Simulation summary

RhPtAl2 (P4/mmm) / HSE12s / theoretical band gap 0.00 eV
As4BeMgPbSn (C2) / DFT-PBEsol (remark: doubtful: the gap is so narrow that the bands may be crossed or inverted) / theoretical smallest direct gap 0.044 eV